DFT results

r2SCAN predicts that CaCuAu11 [C2/m] has an electrons per atom (filled shells, Cu 3d) of 9.8, a band centre from the Fermi level (filled shells, Cu 3d) of -2.47 eV, an electrons per atom (filled shells, Au 5d) of 9.8 and a band centre from the Fermi level (filled shells, Au 5d) of -4.32 eV.

r2SCAN gives Na2Pb2(CO3)3 [Amm2] an electrons per atom (filled shells, Pb 6s) of 1.9, a band centre from the valence band top (filled shells, Pb 6s) of -5.26 eV, an electrons per atom (filled shells, Pb 6p) of 0.9, a band centre from the valence band top (filled shells, Pb 6p) of -3.92 eV, an electrons per atom (filled shells, C 2p) of 1.4 and a band centre from the valence band top (filled shells, C 2p) of -6.14 eV.

r2SCAN gives HfZr5In2 [Pbam] a reflectance (450 nm) of 53 %, a reflectance (550 nm) of 56 %, a reflectance (633 nm) of 58 % and a reflectance (650 nm) of 57 %.

r2SCAN predicts that rhombohedral Ba₂Pd₆AsP [R3̄m, no. 166] has a formation energy of -0.78 eV per atom.

r2SCAN+U gives Tl3TiF6 [Immm] a mean Bader charge (Tl) of 0.88 e, a mean Bader charge (Ti) of 2.19 e and a mean Bader charge (F) of -0.80 e.

r2SCAN with spin–orbit coupling predicts that TlHgZrF7 [Cmcm] has a valence spin splitting of 0.00 meV, a valence spin splitting coefficient α of 0.00 eV Å, a conduction spin splitting of 0.00 meV and a conduction spin splitting coefficient α of 0.00 eV Å.

r2SCAN predicts that Zn5Se4S [R3m] has a mean Bader basin volume (Zn) of 14.3 Å³, a mean Bader basin volume (Se) of 30.4 Å³ and a mean Bader basin volume (S) of 27.7 Å³.

r2SCAN gives Ho(SO4)F [Pnma] (remark: 4f levels left out) an energy above hull of 0.0 meV/atom and a density of 5.14 g/cm³.